Task: estimate the HSE12s result for MgGa2Te4 in I422, No. 97 (at 2 GPa).
Answer: calculated lowest direct bandgap 0.186 eV

Q: What does LDA give for LaY2RhPd2Si3 in Amm2, No. 38?
A: The density of electronic states g(E) within roughly 0.2 eV on either side of the Fermi level is 0.422 states/eV per atom.

Q: What does OFR2 give for In6P3AsSb2 in P3m1 (+2% uniaxial strain along [0001])?
A: The calculated energy band gap is 0.00 eV.

Task: estimate the r2SCAN result for KReBr6 in R-3, No. 148.
Answer: volume 33.4 Å³/atom